Q: What does rev-vdW-DF2 give for the band of the Hf-Cl stretch of Cl bonded to Hf (2 modes per cell) at the reacting site after the step O-HfCl3* + H2O2 → O-HfCl2(OOH)* + HCl (earlier: HfCl4 binds at O-H and loses Cl as HCl) on α-cristobalite SiO₂(101) with a single-silanol density of 4.9 nm⁻² (1.6 nm² cell) (remark: not checked against measurements; the product may have lower forms; less sure, as it couples to atoms that were held)?
A: The per-cell infrared absorption intensity for light polarized normal to the surface is 41 km/mol.

Q: What does DD-r2SCAN give for O on Si's site in diamond cubic Si (Fd-3m) (net spin 0 μB at charge 0 and 1 μB at charge -1) (remark: it has rearranged away from the named sites)?
A: The acceptor ionization energy (0/-) is 0.80 eV and the (0/-) CTL below the CBM is 0.34 eV.
As measured, Si (Fd-3m) has a defect level above the valence band of 0.41 eV (for O, acceptor, one of two levels) and a defect level below the conduction band of 0.16 eV (for O, acceptor (-/0), off-centre substitutional site).